Computed values

DFT (r2SCAN) predicts that an O atom (bonded to 1 In, 1 Ga and 1 Zn; 2.32 Å from the defect) at interstitial H (charge +1; as a hydroxyl; nearest metals Zn at 2.5 Å, Zn at 2.6 Å, Ga at 3.3 Å, Zn at 3.4 Å and In at 3.4 Å) in low-density amorphous structure of InGaZnO₄ at 5.24 grams per cubic centimetre (remark: such values missed their lab check; a learned potential made the glass; includes a lasting rearrangement of the glass) has a quadrupole coupling C_Q of ¹⁷O of 2.36 MHz and a field-gradient asymmetry η of 0.82.
DFT (r2SCAN) predicts that an O atom (bonded to 1 In, 1 Ga and 2 Zn; 3.85 Å from the defect) at an O vacancy with one H 3.4 Å away (charge -1; as H on metal; the missing O was bonded to 1 Ga and 3 Zn; the metals nearest to the vacant site are Zn at 1.5 Å, Ga at 1.6 Å, Zn at 2.8 Å, Zn at 3.3 Å and Zn at 3.4 Å) in amorphous In-Ga-Zn oxide (In:Ga:Zn = 1:1:2) (remark: such values missed their lab check; a learned potential made the glass; metals trap two of the electrons, and in HSE06 such forms are almost never as stable as charge +1) has a quadrupole coupling C_Q of ¹⁷O of -3.33 MHz and a field-gradient asymmetry η of 0.55.
HSE06 on r2SCAN geometries predicts that an O atom (bonded to 4 Zn; 3.21 Å from the defect) at an O vacancy (charge 0; the missing O was bonded to 2 In and 2 Zn; nearest metals Zn at 1.8 Å, In at 2.2 Å, In at 2.2 Å, Zn at 2.4 Å and Zn at 3.1 Å) in amorphous ternary oxide containing indium and zinc in a mole ratio of 1 to 3 (remark: such values missed their lab check; a learned potential made the glass; it may ionize in a larger cell) has a quadrupole coupling C_Q of ¹⁷O of 2.38 MHz.
LAK on r2SCAN geometries predicts that an O atom (bonded to 1 In, 1 Ga and 2 Zn; 3.08 Å from the defect) at an O vacancy with one H 2.7 Å away (charge -1; as H on metal; the missing O was bonded to 1 In and 3 Zn; the metals nearest to the vacant site are Zn at 1.6 Å, Zn at 1.8 Å, In at 2.0 Å, Zn at 2.2 Å and Zn at 3.1 Å) in amorphous In-Ga-Zn oxide (In:Ga:Zn = 5:1:6) (remark: such values missed their lab check; a learned potential made the glass; it may ionize in a larger cell; metals trap two of the electrons, and in HSE06 such forms are almost never as stable as charge +1) has a quadrupole coupling C_Q of ¹⁷O of -3.62 MHz.
DFT (r2SCAN) predicts that an O atom (neighbours Ga at 1.81 Å (which has 4 O), In at 2.07 Å (4 O), In at 2.42 Å (6 O); 2.03 Å from the defect) at an O vacancy (charge +2; the missing O was bonded to 1 In and 2 Ga; nearest metals Ga at 2.0 Å, In at 2.4 Å, Ga at 3.0 Å, Ga at 3.1 Å and Ga at 3.2 Å) in amorphous In-Ga-Zn oxide (In:Ga:Zn = 1:2:1) (remark: such values missed their lab check; a learned potential made the glass) has a quadrupole coupling C_Q of ¹⁷O of 6.16 MHz and a field-gradient asymmetry η of 0.38.
DFT (r2SCAN) predicts that an O atom (bonded to 3 Ga; 3.99 Å from the defect) at an O vacancy (charge +2; the missing O was bonded to 3 Ga; nearest metals Ga at 1.9 Å, Ga at 2.1 Å, Ga at 2.4 Å, Ga at 3.5 Å and Ga at 3.5 Å) in a-Ga₂O₃ (remark: such values missed their lab check; a learned potential made the glass) has a quadrupole coupling C_Q of ¹⁷O of 4.76 MHz and a field-gradient asymmetry η of 0.56.
LAK on r2SCAN geometries gives an O atom (bonded to 1 Ga and 3 Zn; 3.42 Å from the defect) at interstitial H (charge -1; as H on metal; nearest metals Ga at 1.6 Å, Zn at 2.2 Å, Ga at 2.5 Å, Zn at 2.9 Å and Zn at 3.0 Å) in amorphous ternary oxide containing gallium and zinc in a mole ratio of 1 to 1 (remark: such values missed their lab check; a learned potential made the glass; usually not the lowest form at this charge) a quadrupole coupling C_Q of ¹⁷O of -3.72 MHz.
r2SCAN with semicore states gives an O atom (bonded to 1 In, 1 Ga and 1 Zn at 1.83 to 2.13 Å) in a-InGaZnO (In:Ga:Zn = 3:2:1) (defect-free, quenched sample 3) (remark: such values missed their lab check; a learned potential made the glass) a quadrupole coupling C_Q of ¹⁷O of 5.08 MHz.